Calculated properties

SnSSe (S-Sn-Se from the top) on HfSe2 in the AbC AbC stacking, stacking written from the bottom layer up, anion sites capitalized, lattice mismatch fully accommodated by strain; rev-vdW-DF2 with spin-orbit coupling (remark: not checked against measurements); Γ-point valence band edge referenced to the upper vacuum level -5.892 eV; fraction of the VBM probability density in layer 1 from the bottom 98 %; fraction of the VBM probability density in layer 2 from the bottom 2 %; energy of the conduction band bottom at M with the top-side vacuum level set to zero -5.703 eV; layer 1 character of the conduction-band minimum (bottom layer = 1) 49 %; layer 2 character of the conduction-band minimum (bottom layer = 1) 51 %
bilayer of CdI2-type ZnCl2 on HfS2 in parallel AbC BcA stacking (sites lettered from the bottom), stacking written from the bottom layer up, anion sites capitalized, lattice mismatch fully accommodated by strain; LDA (remark: not checked against measurements); E_VBM − E_vac (top side) -6.234 eV; conduction band minimum relative to the top vacuum level -5.435 eV
polar monolayer CuInP2S6 carrying a H-WTe2 monolayer on top, √3×√3 on 1×1 cells, rotated by 30°, the polar layer strained to fit, the polar layer's dipole towards H-WTe2, which lies on its side with the Cu; rev-vdW-DF2 (remark: not checked against measurements); E_VBM − E_vac (top side) -4.918 eV; conduction band minimum relative to the top vacuum level -4.149 eV
an NbOI2-type monolayer of NbOI2, at +1% biaxial strain, relaxed from a polar start; PBEsol (remark: not checked against measurements); E_VBM − E_vac (top side) -5.224 eV; conduction band minimum relative to the top vacuum level -4.482 eV
α-In2Se3-prototype monolayer AlInS2Se (top to bottom S-In-Se-Al-S), reversed polarity (4-fold metal at top), cell clamped to the polar one (4-fold metal at bottom); HSE06 on r2SCAN+rVV10 geometries (remark: not checked against measurements); VB maximum at 0.25 of the Γ-to-M segment (upper vacuum level set to zero) -5.959 eV; Γ-point CB edge position vs. top vacuum level -3.720 eV
6-layer MoS2 in the AbA–BcB–CaC–AbA–BcB–AbA stacking order (bottom to top), stacking written from the bottom layer up, anion sites capitalized; rev-vdW-DF2 (remark: not checked against measurements); E_VBM − E_vac (top side) -5.511 eV; conduction band minimum relative to the top vacuum level -4.666 eV
a parallel bilayer of Bi2Te3 in AbCaB AbCaB stacking, sites lettered from the bottom, anions in capitals; optB86b-vdW (remark: not checked against measurements); E_VBM − E_vac (top side) -5.245 eV; conduction band minimum relative to the top vacuum level -4.527 eV
bilayer of boron phosphide on MoSSe (S-Mo-Se from the bottom) in AbA Cb stacking, stacking written from the bottom layer up, anion sites capitalized, lattice mismatch fully accommodated by strain; r2SCAN+rVV10 (remark: not checked against measurements); energy of the valence band top at K measured from the vacuum level above -5.199 eV; fraction of the VBM probability density in layer 1 from the bottom 70 %; fraction of the VBM probability density in layer 2 from the bottom 30 %; K-valley conduction band edge E_c relative to the vacuum level on the upper side -4.277 eV; layer 1 character of the conduction-band minimum (bottom layer = 1) 4 %; layer 2 character of the conduction-band minimum (bottom layer = 1) 96 %
HfSSe-on-GaSe heterobilayer in the AbbA BcA stacking, HfSSe planes Se-Hf-S bottom to top, stacking written from the bottom layer up, anion sites capitalized, lattice mismatch fully accommodated by strain; LDA (remark: not checked against measurements); E_VBM − E_vac (top side) -5.870 eV; conduction band minimum relative to the top vacuum level -5.246 eV
AbbA BccB stacking configuration of a parallel GaS bilayer, under 8 GPa of vertical compressive stress, atomic planes lettered upward, capitals mark anions; LDA (remark: not checked against measurements); E_VBM − E_vac (top side) -5.655 eV; conduction band minimum relative to the top vacuum level -4.182 eV
bilayer of GaSe-type Ga2SSe (S-Ga-Ga-Se from the bottom) on SnS2 in AbC AbbA stacking, stacking written from the bottom layer up, anion sites capitalized, lattice mismatch fully accommodated by strain; rev-vdW-DF2 (remark: not checked against measurements); E_VBM − E_vac (top side) -5.982 eV; conduction band minimum relative to the top vacuum level -5.147 eV
antiparallel bilayer of GaSe-type AlS on GaS in AbbA CbbC stacking, stacking written from the bottom layer up, anion sites capitalized, lattice mismatch fully accommodated by strain; rev-vdW-DF2 (remark: not checked against measurements); E_VBM − E_vac (top side) -6.150 eV; conduction band minimum relative to the top vacuum level -4.333 eV